DFT results

Ta3TiC2As2 [P3m1] | r2SCAN meta-GGA | shear modulus 142 GPa | Young's modulus 350 GPa | Poisson ratio 0.23 | density 11.4 g/cm³ | hydrostatic bulk modulus 219 GPa | universal anisotropy index 0.25
Pd2SnTe3 [P-3m1] | r2SCAN+rVV10 | shear modulus 24.3 GPa | Young's modulus 64.3 GPa | Poisson ratio 0.33 | density 8.15 g/cm³ | hydrostatic bulk modulus 60.6 GPa | universal anisotropy index 2.1